First-principles data

Crystal & Space group & Theory & ΔH$_{f}$ [eV/atom] \\
\hline
CuSbF$_{4}$ & #65 & PW91 & -1.85 \\